Compound	Space group	System	Functional	Result
orthorhombic VTaTi2ZrN5	Imm2, No. 44	-3% [001] uniaxial strain	SevenNet-0 (machine-learned potential)	energy relative to the unstrained structure 6.168 meV per atom; uniaxial stress σ (positive in tension) -6.608 GPa
ilmenite SnCdO3	R-3, No. 148	biaxial ε∥ = +1%, (10-10) plane	GGA-PBEsol	energy relative to the unstrained structure 1.435 meV per atom; average in-plane stress (tensile positive) 1.968 GPa